DFT results

With Stillinger-Weber (force field), we obtain for zinc-blende mercury selenide [F$\bar{4}$3m] (-1.5% axial strain along [111] at fixed cross-section) an energy relative to the unstrained cell of 1.638 meV/atom and a uniaxial stress, positive in tension of -1.250 GPa.
Calculations on CeScSi [I4/mmm] (under biaxial strain of -1% in the (001) plane) with SevenNet-0 (machine-learned potential) yield an energy relative to the unstrained cell of 1.577 meV/atom and a mean in-plane stress, positive in tension of -1.072 GPa.